Computed values

| crystal | space group | system | method | result |
|---|---|---|---|---|
| MgMn2F6 | R-3 | (0001) surface, 10.1 Å film | DFT-PBEsol | electron affinity 3.37 eV |
| rhombohedral GaIn3Sr2O8 | R-3m, rhombohedral | - | DFT-r2SCAN | energy of formation -2.19 eV/atom |